Q: What does PBEsol give for the (001) surface of Hf2TaC3 (space group I4/mmm) (13.7 Å film)?
A: The workfunction is 3.44 eV.

Q: What does r2SCAN give for a substitutional As impurity at the Si site in cubic Ni3CoSi8 (space group Pm-3m) (with 12.5% arsenic)?
A: The electronic density of states near the Fermi level (within about 0.4 eV) is 0.250 states/eV per atom.

Q: What does PBEsol give for cubic PdPtSi(110) surface (space group F-43m) (film thickness 8.1 Å)?
A: The workfunction is 5.08 eV.

Task: estimate the PBEsol result for monoclinic PdPtSe4 (space group P2_1/c).
Answer: V/N 21.8 Å³/atom

Task: estimate the r2SCAN result for rhombohedral Zn2CuIrLu4(10-10) surface (space group R-3m) (film thickness 4.1 Å).
Answer: mean nearest-neighbour (NN) spacing 2.726 angstrom, slab thickness d between the centres of the outermost atoms 3.578 angstrom and shortest interatomic contact 2.598 angstrom

Q: What does LDA give for B27 titanium monosilicide(010) surface (film thickness 5.4 Å)?
A: The γ_surf is 2.28 J m⁻².

Q: What does HSE06 give for an isolated sheet of Cd4CaSr3Br16 (remark: doubtful: it includes the strain energy of another functional's geometry)?
A: The alloy formation energy referenced to the corresponding CaCdBr4 and SrCdBr4 sheets is 0.802 meV per atom.

Q: What does TPSS give for Zn substituting for Ga in A15 Mo3Ga (space group Pm-3n) (25% Zn)?
A: The electronic density of states near the Fermi level (within about 0.4 eV) is 0.447 states/eV per atom.

Task: estimate the PBE result for a neutral W-on-Se antisite (site 1 of 3) in hexagonal MoW3Se6Te2 (space group P-6m2) (36-atom supercell) (remark: doubtful: the moment doesn't fit the electron count, so bands are partly filled on this k-mesh).
Answer: net μ_spin per cell 0.879 Bohr magnetons and highest spin moment of any atom 0.607 Bohr magnetons

Q: What does PBEsol give for a neutral vacant As site (site 1 of 4) in orthorhombic Ga5BAs6 (space group Pmm2) (24-atom supercell)?
A: The greatest distance moved by any host atom is 0.686 angstrom.

Q: What does PBE give for a neutral H interstitial in TiSi3O8 (space group C2/m) (36-atom cell)?
A: The net μ_spin per cell is 1 Bohr magnetons and the highest spin moment of any atom is 0.346 Bohr magnetons.

Task: estimate the PET-OMAD-S (machine-learned potential) result for a substitutional Mg impurity at the Cd site in cubic CdZn3Se4 (space group P-43m) (1-in-4 replacement).
Answer: substitution energy -1.29 eV